Crystal & Space group & Case & Theory & Remark & Result \\
\hline
CsLiMnTe$_{2}$ & I-4m2 & +1.6% equibiaxial strain in (001) & HSE06 & not the ground state & largest spin moment on one atom 4.660 μB; energy relative to the unstrained cell 2.163 meV/atom; mean in-plane stress, positive in tension 0.636 GPa \\
B2 rhodium aluminide & - & - & LDA & without LO-TO splitting & highest zone-center phonon frequency 295 cm-1 \\
IrAgSn$_{4}$ & P4/mmm & - & optB88-vdW & - & density of states within about 0.4 eV of the Fermi level 0.463 states/eV per atom \\
ZrTiGe & P-62m & - & r2SCAN & - & formation energy -0.83 eV/atom \\
Hf$_{4}$Al$_{2}$CB & P-3m1 & - & WC & - & density of states within about 0.2 eV of the Fermi level 0.485 states/eV per atom \\
SrCO$_{3}$ (strontium carbonate) & R3m & ε_[1-100] = +2%, uniaxial & HSE12s & - & calculated smallest direct gap 6.920 eV; energy relative to the unstrained cell 1.875 meV/atom; uniaxial stress, positive in tension 2.320 GPa \\
In$_{2}$Ga$_{2}$STe$_{3}$ & P3m1 & -3% equibiaxial strain in (0001) & LDA & - & volume 28.2 Å³/atom \\
CaAg$_{2}$In & Fm-3m & 3 GPa & PBEsol & - & lowest optical phonon at the zone centre (negative if imaginary) 80.39 cm⁻¹ \\
SrGa$_{2}$S$_{4}$ (strontium gallium sulfide) & I422 & - & r2SCAN & - & density 3.543 g/cm³; mean distance to the nearest neighbour 2.414 Å; lattice constant a 7.462 Å; lattice constant c 5.981 Å; mean distance from the Ga site to its 4 nearest neighbours 2.288 Å \\
Rb$_{2}$TaNbS$_{6}$ & Imm2 & - & PBEsol & doubtful: the cell and its end members may not have kept one structure & energy of mixing from RbNbS3 and RbTaS3 in the Amm2 structure 10.30 meV/atom \\
Ti$_{2}$Os$_{3}$P$_{2}$ & R3m & - & PBEsol & - & bulk modulus 245 GPa \\
IrNiCu & P3m1 & on the lattice of CoNiCu & MACE-MPA-0 (machine-learned potential) & - & lowest optical phonon at the zone centre (negative if imaginary) 114.4 cm⁻¹ \\
Ba$_{2}$BeN$_{2}$ & I4/mmm & ε_[100] = +0.75%, uniaxial & mBEEF & - & volume 20.6 Å³/atom \\
TaNb$_{2}$Mo$_{3}$ & Amm2 & - & WC & - & density of states within about 0.2 eV of the Fermi level 0.651 states/eV per atom \\
VTa$_{4}$HfC$_{6}$ & P-3m1 & - & PBEsol & - & elastic constant C33 563.8 GPa; elastic constant C44 257.8 GPa; Poisson's ratio (Hill average) 0.217; longitudinal speed of sound in a polycrystal 6.855 km/s; transverse speed of sound in a polycrystal 4.119 km/s; elastic Debye temperature 613.9 K \\
CaZnF$_{5}$ & C2/c & with the lattice vectors of SrZnF$_{5}$ & PBEsol & - & mean distance to the nearest neighbour 2.007 Å; mean distance from the Ca site to its 7 nearest neighbours 2.389 Å \\
LaPt$_{4}$Pd & F-43m & - & TM & - & density of states within about 0.2 eV of the Fermi level 0.565 states/eV per atom \\
ordered Cd$_{0.2}$Hg$_{0.8}$Se & I-4m2 & - & PBEsol & - & formation energy -0.28 eV/atom \\
CaGaSi & Imma & - & PBEsol & - & density of states within about 0.2 eV of the Fermi level 0.355 states/eV per atom; Drude plasma energy (mean over directions) 5.624 eV; resistivity times mean free path, ρλ (mean over directions) 13.55 10⁻¹⁶ Ω m² \\
Al4P3Sb & R3m & +2.4% uniaxial strain along [0001], other dimensions held & HSE06 & - & calculated band gap 0.59 eV \\
ZnN$_{6}$ & P2$_{1}$/c & ε_[010] = -0.75%, uniaxial & r2SCAN+D3(BJ)-ATM & doubtful: the cell isn't fully relaxed & volume 13.5 Å³/atom \\
Sc$_{5}$InN$_{6}$ & P2/m & - & r2SCAN & without LO-TO splitting & highest zone-center phonon frequency 653 cm-1 \\
InGa$_{2}$AlSb$_{4}$ & R3m & - & SevenNet-0 (machine-learned potential) & - & shear modulus (Hill average) 14.49 GPa; Young's modulus (Hill average) 38.92 GPa; elastic constant C11 60.64 GPa; elastic constant C12 31.86 GPa; elastic constant C13 30.32 GPa; elastic constant C33 65.16 GPa \\
TiNiSi & C2/m & - & r2SCAN & - & density of states within about 0.2 eV of the Fermi level 0.679 states/eV per atom; Drude plasma energy (mean over directions) 3.364 eV; resistivity times mean free path, ρλ (mean over directions) 13.00 10⁻¹⁶ Ω m² \\